First-principles data

| Compound | Symmetry | Theory | Remark | Excess enthalpy over a mechanical mixture of C2/m NbSnS₂Se₂ and C2/m TaSnS₂Se₂ [meV per atom] |
|---|---|---|---|---|
| TaNbSn₂S₄Se₄ | #2 | rVV10 | doubtful: the cell and its end members may not have kept one structure | -0.817 |